Crystal; Symmetry; System; Theory; Remark; Result
orthorhombic LiAgS; Cmcm; (100) surface plane, 6.8 Å thick; PBE+D3; -; calculated E_g (direct) 2.296 eV
monoclinic AlSc3InYN6; Cm; -; TPSS; doubtful: it includes the strain energy of another functional's geometry; enthalpy of mixing ΔH_mix from the Cm end members Y2Sc3AlN6 and In2Sc3AlN6 -4.483 meV/atom
trigonal CuAu2; P-3m1; -; r2SCAN; doubtful: it includes the strain energy of another functional's geometry; E_f 0.00 eV atom⁻¹
trigonal ordered Ga0.5Al0.5As; P3m1; Si dopant on an As site (site 1 of 6), 1 out of 18; PBE; doubtful; "net spin magnetic moment per cell 0.323 μ_B; maximum spin magnetic moment on a single atom 0.027 μ_B"